{"compound": "Au₄Ga", "space_group": "I-42m, no. 121", "method": "HSE", "remark": "doubtful: it includes the strain energy of another functional's geometry", "energy of formation [eV/atom]": 0.01}
{"compound": "Si₇C", "space_group": "Pmm2, no. 25", "method": "GGA-PBEsol", "volume [Å³/atom]": 17.1}
{"compound": "Sb₃Te₄", "space_group": "P6₃/m, no. 176", "method": "HSE", "volume [Å³/atom]": 34.4}
{"compound": "Mg₃CoO₄", "space_group": "Cmmm, no. 65", "method": "WC", "remark": "doubtful: it includes the strain energy of another functional's geometry", "energy of formation [eV/atom]": -2.39}
{"compound": "Pt2AuSn4", "space_group": "R-3m", "system": "+2% biaxial strain in the (0001) plane", "method": "PET-OMat-S (machine-learned potential)", "energy relative to the unstrained cell [meV/atom]": 7.348, "mean in-plane stress, positive in tension [GPa]": 2.508}
{"compound": "TaTiWMo₅", "space_group": "I4mm, no. 107", "method": "PET-OMat-S (machine-learned potential)", "remark": "without LO-TO splitting", "top optical phonon [cm-1]": 284}
{"compound": "TiFe₆Ge₄Si₂", "space_group": "P6/mmm, no. 191", "method": "r²SCAN", "remark": "doubtful: the run may have ended in a false, metastable or unconverged electronic or spin state", "density of states within about 0.4 eV of the Fermi level [states/eV per atom]": 0.542, "largest spin moment on one atom [μB]": 2.355}
{"compound": "Au5ScS4", "space_group": "P-1", "method": "r²SCAN", "density [g/cm³]": 9.100, "mean distance to the nearest neighbour [Å]": 2.352, "lattice constant a [Å]": 4.052, "lattice constant b [Å]": 7.207, "lattice constant c [Å]": 7.601, "mean distance from the Sc site to its 6 nearest neighbours [Å]": 2.641}
{"compound": "chalcopyrite silver gallium sulfide", "method": "r²SCAN", "energy of formation [eV/atom]": -0.64, "measured": "formation enthalpy -302.8 kJ/mol (298 K, EMF)"}
{"compound": "Ru₂Ir₉Co", "space_group": "P4/mmm, no. 123", "system": "(001) plane strained biaxially by +2.4%, remaining dimensions unchanged", "method": "GGA-PBEsol", "density of states within about 0.4 eV of the Fermi level [states/eV per atom]": 1.093, "spin polarisation near the Fermi level [%]": -1.21, "energy relative to the unstrained cell [meV/atom]": 38.78, "mean in-plane stress, positive in tension [GPa]": 17.96}
{"compound": "TiVNiSi3", "space_group": "Amm2", "method": "GGA-PBEsol", "density of states within about 0.2 eV of the Fermi level [states/eV per atom]": 0.623}
{"compound": "Co₄RhNiAl₆", "space_group": "Imm2, no. 44", "system": "+1% [001] uniaxial strain, lateral dimensions fixed", "method": "HSE", "net moment [μB/atom]": 0.30}
{"compound": "scheelite-type calcium molybdate", "space_group": "I4₁/a, no. 88", "method": "HSE", "remark": "doubtful", "hole mass (harmonic mean over directions) [m_e]": 2.029}
{"compound": "ordered Mn₃Si₀.₅Ge₀.₅C", "space_group": "I-42m, no. 121", "method": "r²SCAN", "lattice constant a [Å]": 5.242, "lattice constant c [Å]": 8.351, "density [g/cm³]": 6.575, "mean distance to the nearest neighbour [Å]": 2.069, "shortest distance from Si to its first shell of neighbours [Å]": 2.440, "longest distance from Si to its first shell of neighbours [Å]": 2.621}
{"compound": "HfTaZr", "space_group": "Imma, no. 74", "method": "GGA-PBEsol", "energy of formation [eV/atom]": 0.27}
{"compound": "ordered Mg₀.₅Hg₀.₅S", "space_group": "Cm, no. 8", "system": "+1% (001) biaxial strain", "method": "PET-OMat-S (machine-learned potential)", "volume [Å³/atom]": 25.1}